Calculated properties

4H-carborundum, O_C–S_C complex, 4H polytype, charge +1, spin 1/2, on the hexagonal site of C and the hexagonal site of C, about C1 symmetry, nucleus: Si with 1 O at 1.81 Å and 3 C at 1.84 to 1.87 Å, with the most spin by r²SCAN on HSE06 geometries (remark: probably depends on the cell's size; sensitive to the k-mesh; rough, as it's sensitive to the k-mesh; the isotropic part lacks core polarization) → ²⁹Si isotropic hf coupling (A_xx + A_yy + A_zz)/3 -28.0 MHz, A_dip(²⁹Si) (A∥ = A_iso + 2A_dip) -11.5 MHz